Crystal  System  Method  Remark  Largest Δd(O-H) on adsorption [angstrom]
acetylacetone (enol) adsorbed on bare β-Ga2O3(010)  coverage 0.73 per nm², intact  r²SCAN+rVV10  the surface is metastable, as it has a lower form; at best metastable, as a reacted form is lower in r2SCAN+rVV10; a bond of the surface opens  -0.059